Simulation summary

DFT-r2SCAN predicts that the (131) facet of Cr3Ti2HfGe3 in Amm2 has a surface energy of 1.8 J/m².
DFT-r2SCAN predicts that the (010) facet of trisilicon tetranitride in Pmn2_1 has a surface energy of 2.4 J/m². When Si3N4 (phase not stated) is measured, the mean surface energy is 1.8 J/m² (clean powder surface).
DFT-r2SCAN predicts that the (10-13) facet of In2SrGe6As2 in P-3m1 has a surface energy of 0.7 J/m².
DFT-r2SCAN predicts that the (331) facet of Be2IrMn in Fm-3m has a surface energy of 2.4 J/m².